At the DFT (PBEsol) level, Bi2O2S (Pnnm) (at 12 GPa) shows a highest Gamma-point phonon wavenumber of the calculated cell of 569.8 1/cm. At the PET-OMAD-S (machine-learned potential) level, CaHfBi2 (No. 12) shows a highest Gamma-point phonon wavenumber of the calculated cell of 175.8 1/cm. According to hybrid DFT (HSE06), Mg4Te3S (Cm) has a highest Gamma-point phonon wavenumber of the calculated cell of 308.7 1/cm and a MgTe–MgS mixing energy (P63mc endmembers as reference) of 40.70 meV atom⁻¹. According to hybrid DFT (HSE06), ordered Ga0.25Sc0.75N (No. 12) has a highest Gamma-point phonon wavenumber of the calculated cell of 671.0 1/cm. According to DFT (r2SCAN), RbAsF4 (No. 5) has a highest Gamma-point phonon wavenumber of the calculated cell of 647.2 1/cm. According to DFT (r2SCAN), ordered AgAuSe0.5S0.5 (No. 6) has a highest Gamma-point phonon wavenumber of the calculated cell of 315.1 1/cm. At the SevenNet-l3i5 (machine-learned potential) level, V4NiZn (No. 123) shows a highest Gamma-point phonon wavenumber of the calculated cell of 281.7 1/cm. At the PET-OMat-S (machine-learned potential) level, Ta3Ag2 (No. 69) shows a highest Gamma-point phonon wavenumber of the calculated cell of 175.4 1/cm. At the PET-OMAD-S+D3(BJ) (machine-learned potential) level, antimony(III) telluride (Sb2Te3) (No. 8) shows a highest Gamma-point phonon wavenumber of the calculated cell of 172.3 1/cm. At the hybrid DFT (HSE06) level, ordered K1.5Rb0.5GeAs2 (No. 8) shows a highest Gamma-point phonon wavenumber of the calculated cell of 277.4 1/cm and a Rb2GeAs2–K2GeAs2 mixing energy (Ibam endmembers as reference) of 2.373 meV atom⁻¹. According to DFT (r2SCAN), NaBeAs (No. 194) has a highest Gamma-point phonon wavenumber of the calculated cell of 611.9 1/cm. According to SevenNet-l3i5 (machine-learned potential), TaMo2WN2 (No. 99) has a highest Gamma-point phonon wavenumber of the calculated cell of 582.0 1/cm. At the MACE-MPA-0 (machine-learned potential) level, LaAgHgGa2 (No. 22) shows a highest Gamma-point phonon wavenumber of the calculated cell of 212.4 1/cm. According to DFT (r2SCAN), SrCuSb (No. 194) has a highest Gamma-point phonon wavenumber of the calculated cell of 184.1 1/cm. According to r²SCAN+D3(BJ), YBO2S (No. 36) has a highest Gamma-point phonon wavenumber of the calculated cell of 1510 1/cm. According to DFT (PBEsol), BaCN2 (R-3m) has a highest Gamma-point phonon wavenumber of the calculated cell of 2008 1/cm. According to DFT (r2SCAN), KTlInBr3 (No. 44) has a highest Gamma-point phonon wavenumber of the calculated cell of 126.5 1/cm and a KTl2Br3–KIn2Br3 mixing energy (Immm endmembers as reference) of 0.051 meV atom⁻¹. At the DFT (PBEsol) level, CaZnMg2O4 (No. 25) shows a highest Gamma-point phonon wavenumber of the calculated cell of 560.3 1/cm and a CaMgO2–ZnMgO2 mixing energy (Pmmn endmembers as reference) of 27.05 meV atom⁻¹. According to DFT (r2SCAN), Li3SbSe3S (Cm) has a highest Gamma-point phonon wavenumber of the calculated cell of 377.7 1/cm and a Li3SbS4–Li3SbSe4 mixing energy (I-42m endmembers as reference) of 1.162 meV atom⁻¹. According to DFT (PBEsol), SZO (SrZrO3) (No. 11) has a highest Gamma-point phonon wavenumber of the calculated cell of 759.1 1/cm. According to DFT (PBEsol), NaInS2 (No. 164) has a highest Gamma-point phonon wavenumber of the calculated cell of 283.1 1/cm. At the PET-OMat-S (machine-learned potential) level, LaMn2Ge2N (No. 65) (-1% (001) biaxial strain) shows a highest Gamma-point phonon wavenumber of the calculated cell of 457.0 1/cm, a strain energy per atom of 1.562 meV atom⁻¹ and a mean in-plane normal stress in the tension-positive convention of -1.500 GPa. At the EAM (force field) level, FeCo5 (No. 189) shows a highest Gamma-point phonon wavenumber of the calculated cell of 315.1 1/cm and a mixing energy relative to Co and Fe in the P63/mmc structure of -8.629 meV atom⁻¹. At the SevenNet-l3i5 (machine-learned potential) level, NbPt2Ni (No. 12) shows a highest Gamma-point phonon wavenumber of the calculated cell of 208.2 1/cm.